First-principles data

## AgAu₃Al₄O₈ in Imm2
DFT-r2SCAN results
remark: doubtful
orientationally averaged effective hole mass (harmonic average): 0.481 m_0

## BaAg2GaGe, (100) film, about 9 Å thick (on the ordered crystal's own axes), with Cu for the outermost Ag
DFT-r2SCAN results
calculated VBM–CBM gap: 0.00 eV

## TaSn2 in P6422, (0001) surface, 14.8 Å film
DFT-r2SCAN results
work function: 4.31 eV

## (001) VTaO₄ surface in P2₁/c, 10.0 Å film
DFT-HSE06 results
mean distance to the closest neighbouring atom: 1.910 Å
height difference between the highest and lowest nuclei in the film: 9.200 Å
minimum interatomic distance: 1.849 Å

## (101) YNi₂Cu₄ surface in I4/mmm, 7.6 Å film
DFT-HSE06 results
remark: doubtful: it includes the strain energy of another functional's geometry
surface energy: 1.61 J/m²

## thallium periodate in I4₁/a, neutral O vacancy defect, 24-atom cell
RS-DDH+SOC results
calculated maximum gap around the Fermi energy: 3.704 eV
calculated energy of the lowest unoccupied state relative to the highest occupied state: 3.704 eV

## Hf₂Ni₁₂P₇ in P6̄
DFT-HSE06 results
mean density of states in a window of roughly ±0.4 eV centred on EF: 0.261 states/eV per atom

## (101̄0) La₃CSb surface in P6₃/mmc, 6.0 Å film
HISS results
mean density of states in a window of roughly ±0.2 eV centred on EF: 0.750 states/eV per atom

## GaAlSe₃, 2D sheet
DFT-HSE06 results
electron affinity χ: 4.22 eV

## (101̄0) MnNi₃Zn₂ surface in P3̄m1, 3.5 Å film
DFT-r2SCAN results
remark: doubtful: the result may have an error that comes from the set-up or the analysis
maximum site-projected spin moment: 4.059 μB

## La2GeI2 in R-3m, sheet, 1 layer
rev-vdW-DF2 results
mean distance to the closest neighbouring atom: 3.161 Å
geometric thickness (center to center of the outermost atoms): 7.479 Å
cell length a: 4.454 Å

## Mg3AuAg2 in P4/mmm, (110) surface, 9.3 Å film
DFT-HSE06 results
work function: 4.04 eV

## Ir₅Co₇ in Pmm2, neutral Ir vacancy defect (site 1 of 5), 48-atom cell, Ir-rich
DFT-r2SCAN results
formation enthalpy: 2.15 eV

## Sr2OBr2 in Ibam, P substituting for O, 1 in 6
DSH results
remark: doubtful
calculated maximum gap around the Fermi energy: 2.898 eV

## InCrS3 in Cmc21, sheet, 1 layer
DFT-r2SCAN results
electron affinity χ: 4.97 eV

## Ba₈SiGeBr₈ in P1̄
DFT-HSE06 results
crystallographic density Dx: 3.827 g/cm³
mean distance to the closest neighbouring atom: 3.269 Å
cell length a: 8.493 Å
length of lattice vector b: 9.677 Å
c: 10.62 Å
average nearest-neighbor distance around Si (CN = 6): 3.237 Å